DFT results

Within r2SCAN with HSE06's shift, non-crystalline Se92Sn8 (remark: a learned potential made the glass; this method failed a lab check: Tauc gap, between like materials) is found to have a computed Tauc gap of 1.378 eV.
Within r2SCAN with HSE06's shift, non-crystalline Te84In16 is found to have a computed Tauc gap of 0.785 eV.